Computed values

HSE06 run on a-HfO₂/a-InGaZn₄O₇ stack, Hf atom (bonded to 6 O at 2.00 to 2.17 Å; 5.7 Å into the amorphous HfO2 from the interface) in a stack (remark: one small model of the interface) finished: intrinsic-atomic-orbital (IAO) charge of Hf (ground state) = 1.55 e
HSE06 run on Al-doped HfO2/SiO2 on Si(001), Hf atom (bonded to 5 O at 1.99 to 2.14 Å; 2.6 Å into the amorphous HfO2 from the SiO2/HfO2 interface nearest the channel's lower face) in a stack (remark: one small model of the interface) finished: intrinsic-atomic-orbital (IAO) charge of Hf (ground state) = 1.59 e
HSE06 run on monoclinic HfO2(001) on amorphous SiO2, Hf atom (bonded to 6 O at 2.00 to 2.67 Å and 1 H at 2.15 Å; bonded to the added H; 1.2 Å into the monoclinic HfO2 from the interface) at an O vacancy with added 2 H (charge +2; 0.1 Å into the monoclinic HfO2 from the interface) in a stack (remark: one small model of the interface) finished: intrinsic-atomic-orbital (IAO) charge of Hf (ground state) = 1.53 e
HSE06 run on orthorhombic Hf0.5Zr0.5O2(100) on amorphous Al2O3, Hf atom (bonded to 7 O at 2.03 to 2.28 Å; 6.4 Å into the orthorhombic Hf0.5Zr0.5O2 from the interface) in a stack (remark: one small model of the interface; the alloy is an ordered stand-in) finished: intrinsic-atomic-orbital (IAO) charge of Hf (ground state) = 1.55 e
HSE06 run on a-HfO₂/a-InGaZnO₄ stack, Hf atom (bonded to 7 O at 2.08 to 2.30 Å; 0.1 Å into the amorphous HfO2 from the interface) in a stack (remark: one small model of the interface) finished: intrinsic-atomic-orbital (IAO) charge of Hf (ground state) = 1.57 e
HSE06 run on a-HfO₂/a-In₃GaZn₂O₈ stack, Hf atom (bonded to 8 O at 2.04 to 2.42 Å; 5.2 Å into the amorphous HfO2 from the interface) in a stack (remark: one small model of the interface) finished: intrinsic-atomic-orbital (IAO) charge of Hf (ground state) = 1.49 e
HSE06 on HSE06+D3(BJ) geometries run on amorphous HfO2 on monolayer WS2, Hf atom (bonded to 7 O at 2.03 to 2.30 Å; 2.3 Å into the amorphous HfO2 from the interface) in a stack (remark: one small model of the interface) finished: intrinsic-atomic-orbital (IAO) charge of Hf (ground state) = 1.57 e
HSE06 on HSE06+D3(BJ) geometries run on a-HfO₂ on monolayer MoS₂, Hf atom (bonded to 7 O at 2.03 to 2.30 Å; 2.3 Å into the amorphous HfO2 from the interface) in a stack (remark: one small model of the interface) finished: intrinsic-atomic-orbital (IAO) charge of Hf (ground state) = 1.57 e
HSE06 run on orthorhombic Hf₀.₅Zr₀.₅O₂(100) slab supported on non-crystalline SiO₂, Hf atom (bonded to 6 O at 2.10 to 2.34 Å and 1 Si at 2.83 Å; 1.9 Å from the defect's centre; 1.3 Å into the orthorhombic Hf0.5Zr0.5O2 from the interface) at an O vacancy (charge -1; spin moment 1 μB; 0.3 Å into the orthorhombic Hf0.5Zr0.5O2 from the interface) in a stack (remark: one small model of the interface; the alloy is an ordered stand-in) finished: intrinsic-atomic-orbital (IAO) charge of Hf (ground state) = 1.26 e
HSE06 run on a-HfO₂/a-Al₂O₃ stack, Hf atom (bonded to 6 O at 1.92 to 2.23 Å; 3.0 Å from the defect's centre; 5.9 Å into the amorphous HfO2 from the interface) at interstitial H (charge +1; 4.7 Å into the amorphous HfO2 from the interface) in a stack (remark: one small model of the interface) finished: intrinsic-atomic-orbital (IAO) charge of Hf (ground state) = 1.54 e
HSE06 run on HfO₂/Si(001), Hf atom (bonded to 7 O at 2.05 to 2.25 Å; 5.9 Å into the amorphous HfO2 from the interface) in a stack (remark: one small model of the interface) finished: intrinsic-atomic-orbital (IAO) charge of Hf (ground state) = 1.52 e
HSE06 run on HfO₂/InP(001) stack (In-terminated substrate), Hf atom (bonded to 6 O at 2.01 to 2.20 Å; 5.8 Å into the amorphous HfO2 from the interface) in a stack (remark: one small model of the interface) finished: intrinsic-atomic-orbital (IAO) charge of Hf (ground state) = 1.60 e
HSE06 run on amorphous HfO2 on amorphous In2O3, Hf atom (bonded to 6 O at 1.96 to 2.47 Å; 3.4 Å from the defect's centre; 1.0 Å into the amorphous HfO2 from the interface) at an O vacancy with added NH (charge +2; 1.3 Å into the amorphous In2O3 from the interface) in a stack (remark: one small model of the interface; includes a wider rearrangement of the stack) finished: intrinsic-atomic-orbital (IAO) charge of Hf (ground state) = 1.56 e
HSE06 on HSE06+D3(BJ) geometries run on a-HfO₂ on monolayer WSe₂, Hf atom (bonded to 1 F at 1.91 Å and 7 O at 2.06 to 2.66 Å; bonded to the added F; 2.7 Å into the amorphous HfO2 from the interface) at an O dangling bond (backed by one Hf) with F in place of the O (charge 0; 1.3 Å into the amorphous HfO2 from the interface) in a stack (remark: one small model of the interface) finished: intrinsic-atomic-orbital (IAO) charge of Hf (ground state) = 1.64 e